Simulation summary

| compound | space group | case | theory | remark | result |
|---|---|---|---|---|---|
| wurtzite CdSe (P63mc) with I on 6.25% of the Se sites (1.1×10²¹ cm⁻³) | - | periodic array of neutral dopants, at the undoped r2SCAN+rVV10 lattice, no spin-orbit coupling | TASK on r2SCAN geometries | the same calculation in HSE06 missed its lab check | Fermi level position above the VBM 3.346 eV; optical band gap widening 1.316 eV; electron Drude effective mass 0.475 m0; bare plasma energy 1.79 eV |
| five-coordinate site of α-AlF3(01-12) | - | ligand transfer F* + SiCl3(CH3) → Cl* + SiFCl2(CH3), which hands Cl to a top Al atom (originally bonded to 5 F), cell area 1.92 nm² | transition-state theory on r2SCAN+rVV10 | this method missed its lab check on barriers; the products lie above the transition state | log10 of the reaction rate per free site (s⁻¹) from the gas at 1 Torr and 350 °C 4.0; log10(k/s⁻¹) from the adsorbed state at 150 °C 8.5; log10(k/s⁻¹) from the adsorbed state at 250 °C 9.2; log10(k/s⁻¹) from the adsorbed state at 350 °C 9.6 |
| InAs | F-43m, cubic | sheared along [11-2] on the (111) plane with hydrostatic pressure held at 4 GPa, remaining stresses relaxed, stress and strain referenced to the hydrostatically compressed crystal | r2SCAN meta-GGA | not checked against measurements | ideal shear strength (first maximum of the true stress) 3.07 GPa; critical engineering shear strain at the stress peak 31.5 % |
| single Au adatom at a triangular-microfacet step edge (B step) on the (0001) face of Co | - | - | r2SCAN+rVV10 | this method missed its lab check on barriers | Ed on the upper terrace (hop mechanism) 0.069 eV; migration barrier along the step bottom, by hopping 0.340 eV; activation energy for hopping down over the step edge, starting at the upper edge 0.274 eV; ΔEES for the hopping mechanism, ETS(descent) − ETS(terrace) 0.188 eV; energy barrier for an adatom at the upper step edge to descend by exchange with a step-edge atom 0.045 eV; ΔEES for the exchange mechanism, ETS(descent) − ETS(terrace) -0.042 eV |